NbCl5 on Si(111) terminated by one H atom per surface Si atom, coverage 0.87 per nm², intact by r²SCAN+rVV10 => shortest bond from adsorbate Nb to surface H 2.42 Å, largest change in Nb-Cl bond length on adsorption 0.044 Å